DFT results

corundum (Al2O3), Co substituting for Al (CoAl), charge -2, spin 1, about C3 symmetry, nucleus: O with 3 Al at 1.77 to 1.87 Å and 1 Co at 2.04 Å, 2.04 Å from the atom with the most spin, mean of 3 alike
functional: r²SCAN on HSE06 geometries
remark: in a test radical the isotropic part was over 25% off the all-electron value
¹⁷O A_iso: -13.9 MHz
anisotropic ¹⁷O hyperfine coupling constant b (A∥ = a + 2b): -2.66 MHz